PBE run on rhombohedral BaSrF4 (space group R-3m) finished: minimum optical phonon frequency ω_min at the Γ point (imaginary modes negative) = 76.11 1/cm
PET-MAD-S 1.6 (machine-learned potential) run on rhombohedral In5P3AsSb (space group R3m) finished: minimum optical phonon frequency ω_min at the Γ point (imaginary modes negative) = 30.73 1/cm
LDA run on orthorhombic WCrSi4 (space group Cmmm) finished: minimum optical phonon frequency ω_min at the Γ point (imaginary modes negative) = 184.1 1/cm
LDA run on rhombohedral PbHgSe2 (space group R3m) finished: minimum optical phonon frequency ω_min at the Γ point (imaginary modes negative) = 17.37 1/cm
PBE run on orthorhombic W2TiVO8 (space group Cmmm) (remark: doubtful) finished: minimum optical phonon frequency ω_min at the Γ point (imaginary modes negative) = 145.2 1/cm
PBEsol run on rhombohedral GaBP2 (space group R3m) finished: minimum optical phonon frequency ω_min at the Γ point (imaginary modes negative) = 124.4 1/cm
PBE run on AuCoAs2 (space group P-3m1) finished: minimum optical phonon frequency ω_min at the Γ point (imaginary modes negative) = 46.75 1/cm
PBEsol run on Al2CS (space group R3m) finished: minimum optical phonon frequency ω_min at the Γ point (imaginary modes negative) = 142.7 1/cm
PET-OMat-S (machine-learned potential) run on monoclinic TaNbC2 (space group C2/m) finished: minimum optical phonon frequency ω_min at the Γ point (imaginary modes negative) = 86.82 1/cm
PBE run on hexagonal MoSiC2 (space group P63mc) finished: minimum optical phonon frequency ω_min at the Γ point (imaginary modes negative) = 70.84 1/cm
PBE+D3(BJ) run on Al2PAs (space group R3m) finished: minimum optical phonon frequency ω_min at the Γ point (imaginary modes negative) = 88.56 1/cm
PET-MAD-S 1.6+D3(BJ) (machine-learned potential) run on monoclinic Bi4Sb2Te9 (space group C2/m) finished: minimum optical phonon frequency ω_min at the Γ point (imaginary modes negative) = 34.22 1/cm
PBEsol run on tetragonal Cs5ClBr4 (space group I4/m) finished: minimum optical phonon frequency ω_min at the Γ point (imaginary modes negative) = 32.46 1/cm, average high-frequency dielectric constant = 2.625
PET-OMAD-S (machine-learned potential) run on orthorhombic PdPBr (space group P212121) finished: minimum optical phonon frequency ω_min at the Γ point (imaginary modes negative) = 27.91 1/cm
LDA run on trigonal SnSi2CGe2 (space group P3m1) finished: minimum optical phonon frequency ω_min at the Γ point (imaginary modes negative) = 63.97 1/cm
rev-vdW-DF2 run on hexagonal boron nitride (space group P-6m2), two-dimensional (2D) nanosheet, 3 layers finished: minimum optical phonon frequency ω_min at the Γ point (imaginary modes negative) = 20.59 1/cm
MACE-MPA-0 (machine-learned potential) run on orthorhombic BeVMn (space group Ama2) finished: minimum optical phonon frequency ω_min at the Γ point (imaginary modes negative) = 77.67 1/cm
PBEsol run on CdZn4Se3Te2 (space group R3m) finished: minimum optical phonon frequency ω_min at the Γ point (imaginary modes negative) = 25.54 1/cm
PET-MAD-S 1.6 (machine-learned potential) run on rhombohedral magnesium germanium nitride (space group R3m) finished: minimum optical phonon frequency ω_min at the Γ point (imaginary modes negative) = 172.0 1/cm
PBE run on Bi2Sb2Se3Te3 (space group Cm) finished: minimum optical phonon frequency ω_min at the Γ point (imaginary modes negative) = 29.78 1/cm
PET-OMat-S (machine-learned potential) run on tetragonal K5Sr2Bi3 (space group I4/mmm) finished: minimum optical phonon frequency ω_min at the Γ point (imaginary modes negative) = 26.70 1/cm
MACE-MPA-0 (machine-learned potential) run on rhombohedral Ta2Nb2C3 (space group R3m) finished: minimum optical phonon frequency ω_min at the Γ point (imaginary modes negative) = 69.05 1/cm
PBE run on monoclinic Na2LiCo3O6 (space group C2/m) finished: minimum optical phonon frequency ω_min at the Γ point (imaginary modes negative) = 122.1 1/cm
MACE-MPA-0 (machine-learned potential) run on orthorhombic Ga2AlAsSb2 (space group Imm2) finished: minimum optical phonon frequency ω_min at the Γ point (imaginary modes negative) = 55.15 1/cm